Simulation summary

interstitial Sb atom in amorphous hydrogenated silicon nitride, a-SiN:H, containing 20 at.% H, mean over cells' lowest sites by DFT-r2SCAN (remark: not checked against measurements; the glass is a bond-switching model; the guest binds to a flaw of the glass in some cells) → (2+/3+) level relative to the valence band maximum 0.37 eV, (+/2+) level relative to the valence band maximum 0.67 eV, (0/+) level relative to the valence band maximum 1.44 eV, (-/0) level relative to the valence band maximum 2.04 eV
amorphous SiO2 with 4.1 OH per 100 Å² of surface, reaction [C2H3O2]* + HfCp2Cl2 → Cl* + [C2H3O2]Hf(C5H5)2Cl (HfCp2Cl2 = dichlorobis(cyclopentadienyl)hafnium) at a full inhibitor layer of acetic acid (bound by AcOH + OH* → C2H3O2* + H2O; 3.4 per nm²), 1.45 nm² cell, gas at 10 Pa by transition-state theory on optB88-vdW//r²SCAN+rVV10 (remark: not checked against measurements; a spectator ligand has slipped on or left its metal; from a constrained structure, not a true saddle; one patch of a glass that a learned potential made; the slab has a lower form; with estimated vibrations) → Ea(from adsorbed state, 250 °C) in the Arrhenius rate law 2.12 eV, decadic logarithm of the rate coefficient in s⁻¹ for reaction out of the adsorbed state at 250 °C -9.8, decadic logarithm of the reverse reaction rate constant, k in s⁻¹, at 250 °C 1.8, log10 of the reactive sticking coefficient at 250 °C -17.3
amorphous In-Ga-Zn oxide (In:Ga:Zn = 1:2:1), O atom (of a hydroxyl; neighbours Zn at 2.02 Å (which has 5 O), Zn at 2.19 Å (4 O), In at 2.21 Å (5 O); H at 0.978 Å; 0.98 Å from the defect) at interstitial H (charge +1; as a hydroxyl; nearest metals Zn at 2.3 Å, Ga at 2.5 Å, In at 2.7 Å, Zn at 2.8 Å and Ga at 3.0 Å) by r²SCAN ΔSCF (remark: a learned potential made the glass; includes a lasting rearrangement of the glass; without the cell's charged background, about 0.2 eV higher per unit of positive charge) → O 1s core-level binding energy shift relative to the O average in the defect-free film 1.09 eV
initially bare Al(111), after adsorbing 21.8 F per nm², removal of one surface atom as AlF(g), 0.83 nm² cell by r²SCAN+rVV10 (remark: not checked against measurements; a rebuilt layer, which a real surface needn't reach; an upper bound) → energy required for removal at the least strongly held site found, any ligands being taken from the surface 3.66 eV
clean (0001) facet of Ru, full inhibitor layer of p-toluidine (bound by toluidine → C7H8N* + ½ H2), 1.57 nm² cell, 1.9 molecules per nm² by optB88-vdW//r²SCAN+rVV10 (remark: r2SCAN+rVV10 missed its lab check on layers' densities and losses) → average reaction energy per molecule -2.26 eV, energy change on re-adsorption of the most loosely bound inhibitor molecule -2.18 eV
amorphous Ga-Zn oxide (Ga:Zn = 2:1), Zn atom (neighbours O at 1.92, 1.95 and 2.01 Å; nearest metal Ga at 2.85 Å; 1.58 Å from the defect) at an O vacancy (charge +1; the missing O was bonded to 2 Ga and 1 Zn; nearest metals Zn at 1.6 Å, Ga at 1.7 Å, Ga at 3.1 Å, Ga at 3.3 Å and Ga at 3.3 Å) by LAK on r²SCAN geometries (remark: a learned potential made the glass; this form is never the stable one in HSE06) → s-projected atomic spin population (PAW sphere) 0.068 electrons, p spin population ρp inside the atom's PAW sphere 0.060 electrons, on-site d spin population (PAW sphere) 0.006 electrons
β-Si3N4(0001) surface with 6.0 NH2 groups and 6.0 NH groups per nm², etch step (*N)2(*NH)SiF + HF(g) → (*N)2SiF2···*NH2 (HF adding across the Si-N back bond (to *NH); biaxially strained by +4%), 1.62 nm² cell by HSE06-D3(BJ)//r²SCAN+rVV10 with a CCSD(T) cluster correction (remark: not checked against measurements) → adsorption energy E_ads before reaction (negative = exothermic) -0.66 eV, ΔE_rxn from isolated reactants to product 0.23 eV
SiMe3(OMe) adsorbed on W(110), with half a layer of O in threefold hollows (2×1), coverage 0.88 per nm², intact by r²SCAN+rVV10 (remark: at best metastable, as a reacted form is lower in r2SCAN+rVV10) → shortest bond from adsorbate O to surface W 2.48 angstrom, largest change in silicon-oxygen bond length on adsorption 0.073 angstrom, largest change in carbon-oxygen bond length on adsorption 0.033 angstrom, largest change in silicon-carbon bond length on adsorption -0.018 angstrom
β-gallium oxide [C2/m], C_O–N_O, charge +1, on the O site with 3 Ga at 1.84 to 1.94 Å, atom: Ga with 3 O at 1.82 to 1.88 Å and 1 C at 1.96 Å, 2.0 Å from the defect by PBEsol ΔSCF on r²SCAN geometries (remark: such values missed their lab check, which had only other elements) → Ga 2p binding energy shift with respect to the corresponding site in the pristine bulk -0.11 eV, Ga 2p core-level shift with respect to the site-averaged pristine bulk value -0.04 eV
bare CoSi2(111), ending in a Si-Co-Si trilayer, F atom (in F3Si; bonded to Si; one of 3 alike) of reacted SiF4 (split into F3Si (on Co) and F (on Si)), coverage 0.91 per nm² by r²SCAN ΔSCF on r²SCAN+rVV10 geometries (remark: not checked against measurements; other products may be lower) → ΔEB(F 1s) relative to Si-bonded F in SiF4 gas with the surface's pre-adsorption work function added -4.22 eV, initial-state component of the F 1s binding energy shift with respect to F bound to Si in gaseous SiF4, vacuum-referenced by adding the adsorbate-free surface's work function -1.43 eV, electronic relaxation part of the work-function-corrected fluorine 1s XPS shift vs. F attached to Si in SiF4 vapour (Φ of the adsorbate-free surface added) -2.79 eV
TiAl(110) (γ phase, Al termination) with N on one top-plane Al site, indices of the four-atom cell, N relaxes off the site by BEEF-vdW on rescaled rev-vdW-DF2 geometries (remark: the same calculation in rev-vdW-DF2 missed its lab check on pure metals) → N-on-Al defect formation energy E_f (chemical potentials: gas-phase NH3 − 3/2 H2 for N, elemental solid for Al) 0.55 eV, energy change on moving the impurity to this site from an equivalent site 5.5 Å below the surface -0.54 eV
AlN(0001), with NH2 on three in four of the top Al atoms and NH3 on the rest, after replacing 3.0 NH2 per nm² by Cl, reaction NH2(surface) + 1/2 Cl2(g) → Cl(surface) + 1/2 N2(g) + H2(g), 1.00 nm² cell by rev-vdW-DF2//r²SCAN+rVV10 (remark: not checked against measurements; the polar slab has an unscreened field) → mean reaction energy between zero coverage and this coverage -0.98 eV
cyclo[C(CH2CH3)CH2CH2CH2CH2CH2]* on Mo(110) by RPBE//rev-vdW-DF2 (remark: the same calculation in rev-vdW-DF2 missed its lab check) → formation energy referenced to gas-phase CH4 and H2 7.69 eV
the aqueous equilibrium [Co(C2H4NO2)(H2O)4]⁺ + C2H4NO2⁻ ⇌ [Co(C2H4NO2)2(H2O)2] + 2 H2O, ligand, in any protonation state: glycinate by LC-ωPBE-D3(BJ)/SMD//B3LYP-D4 with no outer waters (remark: the same calculation in ωB97M-V/SMD missed its lab check; the method's mean absolute error on like measurements is 8.8 log units) → decadic logarithm of the complexation constant at 25 °C 11.0
melt-quenched amorphous InGaZnO4 (quench rate 3 K/ps), O atom (bonded to 1 In and 3 Zn; 3.22 Å from the defect) at interstitial H (charge -1; as H on metal; nearest metals Zn at 1.8 Å, In at 2.0 Å, Zn at 2.1 Å, Ga at 3.1 Å and Ga at 3.4 Å) by HSE06 on r²SCAN geometries (remark: such values missed their lab check; a learned potential made the glass; usually not the lowest form at this charge; includes a lasting rearrangement of the glass) → nuclear quadrupole coupling constant C_Q of ¹⁷O -0.99 MHz
gaseous C2HCl3⁻, doublet, anion of: trichloroethylene by ωB97X-D3(BJ) → C-Cl bond length (min.) 1.713 angstrom, bond length r(C-H) 1.080 angstrom, R_C–C 1.314 angstrom
the gas-phase reaction TaF4(NEtMe) → TaF4(NHMe) + C2H4 by ωB97M-V//PBE0-D3(BJ) (remark: not checked against measurements) → heat of reaction at 298 K (ΔH, negative if exothermic) 75.7 kJ mol⁻¹, Gibbs free energy of reaction at 298 K and 1 bar 29 kJ mol⁻¹, Gibbs free energy of reaction at 500 K and 1 bar -5 kJ mol⁻¹, Gibbs free energy of reaction at 700 K and 1 bar -39 kJ mol⁻¹
reaction [CoF2(H2O)4] ⇌ [CoF2(OH)(H2O)]⁻ + 2 H2O + H⁺ in aqueous solution by r²SCAN-D4/SMD//B3LYP-D4 with no outer waters and a literature proton hydration energy (remark: the same calculation in ωB97M-V/SMD missed its lab check; the method's mean absolute error on like measurements is 4.0 log units) → pK_a at 25 °C 9.8
solid Ni(C10H20N3S2)2 (C10H20N3S2 has SMILES CCN(CC)C(=S)N=C([S-])N(CC)CC), molecular crystal, space group P-1, 2 formula units per primitive cell by r²SCAN+rVV10//rev-vdW-DF2 (remark: the same calculation in rev-vdW-DF2 missed its lab check on differences between like compounds) → E_sub (no ZPE or thermal corrections) 224.4 kJ mol⁻¹, heat of sublimation at 298 K 221.2 kJ mol⁻¹
an isolated pair of neutral Li and Na atoms, lowest electronic state found, relative to the separate atoms by scalar-relativistic LDA (remark: not checked against measurements) → two-body interaction energy at 2 Å separation -0.098 eV, two-body interaction energy at 2.2 Å separation -0.506 eV, two-body interaction energy at 2.4 Å separation -0.759 eV
alumina (Al2O3), O primary knock-on atom (PKA), corundum structure, bonded to 4 Al, 190-atom cell at 0 K, kicked along [0.96 -1 0.04 0.74], 29° from pointing at a bonded neighbour, on a line that passes 0.8 Å from the O atom 2.6 Å ahead, one trajectory after a recoil of 46.9 eV by r²SCAN molecular dynamics → PKA displacement at t = 311.82 fs 2.69 angstrom, PKA displacement at t = 469.31 fs 2.66 angstrom
scandium monosilicide (ScSi) [Cmcm], (1 1 1) surface plane, outer planes as cut: Sc/Sc/Si/Si at depths of 0.0/0.6/0.7/2.5 Å, axes: 4.0 × 9.9 × 3.7 Å by RPBE//rev-vdW-DF2 (remark: not checked against measurements) → γ_surf (at mid-range chemical potentials) 1.88 J/m²
reaction Al(dmap)I* → AlI* + dmap* on Al-terminated θ-CuAl2(001), dmap: 1-dimethylamino-2-propoxide by harmonic transition-state theory on rev-vdW-DF2 (remark: this method missed its lab check on barriers; DFT didn't follow the whole path) → 200 °C forward rate constant, log10(k/s⁻¹) 0.4, 300 °C forward rate constant, log10(k/s⁻¹) 2.6, 400 °C forward rate constant, log10(k/s⁻¹) 4.1, log10 of the backward rate constant in site⁻¹ s⁻¹ at 300 °C and unit coverages 4.9
m-hafnium oxide, Zr_Hf–H_i, net spin 0 μB at charge +1 and 1 μB at charge 0 by DD-r²SCAN + one-dimensional multiphonon theory with HSE06 coupling (remark: one charge is never the lowest (negative U); from an extrapolated curve; near or past the s-wave limit, so it only shows fast capture; such values missed their lab check badly, and real capture can be far faster) → electron trapping cross-section at 300 K, direct multiphonon mechanism, trap charge +1 before capture 9.9e-13 cm²
4H-silicon carbide, F_C–V_Si, 4H polytype, charge 0, spin 1/2, on the hexagonal site of C and the quasi-cubic site of Si, about C1 symmetry, nucleus: C with 3 Si at 1.83 Å, with the most spin by r²SCAN on HSE06 geometries → spin-up minus spin-down electron count in the atom's Voronoi cell 0.597 electrons
rutile TiO2 with 1 Ti replaced by Al and 1 interstitial hydrogen in a supercell of 8 formula units, lowest arrangement found, (110) film clamped to the lattice of SnO2, space group P1, the ideal rutile cell's axes a ≤ b by DFT (LDA) (remark: not checked against measurements; undoped rutile TiO2 comes out much too soft; includes local shifts around the defects) → mean Ti polar displacement ⟨ua⟩ 0.058 angstrom, average Ti polar off-centering along b 0.051 angstrom, polar displacement parallel to c averaged over titanium sites 0.108 angstrom
a-In–Ga–Zn–O with cation ratio In:Ga:Zn = 1:1:2, O atom (bonded to 2 In and 1 Ga at 1.85 to 2.20 Å), defect-free, quenched sample 1 by DFT-r2SCAN (remark: such values missed their lab check; a learned potential made the glass) → nuclear quadrupole coupling constant C_Q of ¹⁷O 4.10 MHz, EFG tensor asymmetry 0.35
aqueous cleavage of the Si-O bond of Si(OPO(OH)2)(OSiH3)2-OSiH3 (a cluster model of SiO2) by HF with H3O⁺, 3 further explicit waters, etchant at 1 mol/L, its parts already together, associative path by LC-ωPBE-D3(BJ)/SMD//B3LYP-D4 (remark: this method missed its lab check) → free energy of the pre-reaction complex with respect to the isolated reactants at 25 °C 7.1 kJ mol⁻¹, relative Gibbs energy of TS1 (Si-F bond forming and H transfer, 25 °C, separated reactants taken as zero) 49.3 kJ mol⁻¹, relative Gibbs energy of intermediate 1 (adduct, 25 °C, separated reactants = 0) 22.7 kJ mol⁻¹, Gibbs energy ΔG of transition state 2 (transfer of hydrogen) relative to the infinitely separated reactants at 25 °C 31.9 kJ mol⁻¹, Gibbs free energy of the second intermediate (adduct) relative to the separated reactants at 25 °C 22.5 kJ mol⁻¹, ΔG(TS3, Si–O cleavage) vs. separated reactants at 25 °C 27.3 kJ mol⁻¹
aqueous conversion of [Ni(C2H4NO2)(H2O)4]⁺ (octahedral, triplet, ligand bound by 1 O on N and 1 carbonyl O, protonated at amide N) to [Ni(C2H4NO2)(H2O)5]⁺ (octahedral, triplet, ligand bound by 1 carbonyl O, protonated at amide N), balanced by liquid water; ligand, in any protonation state: acetohydroxamate by ωB97M-V/SMD//B3LYP-D4 with no outer waters (remark: not checked against measurements; a structure keeps a stray imaginary mode) → ΔG° at 25 °C 31.7 kJ mol⁻¹
polar o-ZrO2 with 6.25% of the cations replaced by Sc and 1.56% of the O sites left vacant as compensation, clamped to the polar phase's (111) plane at -2% biaxial strain, in its own lowest orientation, one quasi-random Zr30Sc2O63 cell by r²SCAN+rVV10 (remark: not checked against measurements) → relative energy (polar Pca2_1 film = 0) -1.1 meV per formula unit
unsupported defect-free hexagonal BL SiO2 carrying a single sulfur atom by HSE06-D3(BJ) on r²SCAN+rVV10 geometries (remark: r2SCAN+rVV10 missed the one such barrier measured; the atom probably desorbs more easily than it passes; partly strain, at r2SCAN+rVV10's lattice constant) → penetration barrier through the sheet from the landing site 0.75 eV, barrier to pass through the sheet from its deepest site 0.71 eV
CH2NH2* → CH2NH* + H* on the Si-terminated Mo3Si(110) surface by harmonic transition-state theory on optB88-vdW//rev-vdW-DF2 (remark: the same calculation in rev-vdW-DF2 missed its lab check on barriers) → 200 °C forward rate constant, log10(k/s⁻¹) 0.7, 300 °C forward rate constant, log10(k/s⁻¹) 2.9, 400 °C forward rate constant, log10(k/s⁻¹) 4.4, log10 of the backward rate constant in site⁻¹ s⁻¹ at 300 °C and unit coverages 6.0